| formula | symmetry | case | theory | CBM depth below vacuum [eV] | measured |
|---|---|---|---|---|---|
| Al5P2As3(11-20) | R3m | 6.0 Å slab | rSCAN | 5.15 | - |
| thortveitite-type Cd2V2O7(110) | - | 16.6 Å slab | PBE | 4.61 | - |
| MgHgI4 | P21/m | sheet, 1 layer | PBE+D3(BJ) | 4.21 | - |
| HfTiO4 | Pc | (010) surface, 9.9 Å film | LDA | 4.50 | - |
| ZnSe | - | (10-10) surface slab, thickness ~10 Å, S replacing the outermost Se atoms | HSE06 | 3.42 | - |
| KInTe2(101) | I4/mcm | 8.3 Å slab | PBEsol | 3.43 | - |
| La4N2Se3(100) | Pnnm | 14.4 Å slab | PBEsol | 2.70 | - |
| layered perovskite LiLaTiO4(100) | - | 7.5 Å slab | PBEsol+U | 1.77 | - |
| Na3Li3Sb2(11-20) | P3m1 | 7.6 Å slab | PBE | 2.69 | - |
| InBiGaAlSb4(100) | I-4 | 6.4 Å slab | r2SCAN | 4.13 | - |
| Sn2NBr | Pmn21 | sheet, 1 layer | PBE+D3(BJ) | 4.79 | - |
| Pb2SSe(110) | P4/mmm | 6.0 Å slab | HSE06@PBE | 2.83 | - |
| MgHgSe2(11-20) | R3m | 8.6 Å slab | PBEsol | 4.44 | - |
| w-AlN(10-10) | - | 16.2 Å slab | PBEsol | 2.94 | AlN (wurtzite, P63mc): electron affinity = 1.9 eV (298 K) |
| tetragonal BiOBr | P4/nmm | 2D form, 2 ML | HSE06@PBE | 4.61 | - |
| Bi2Te2Se | - | 2D form | PBE | 4.50 | - |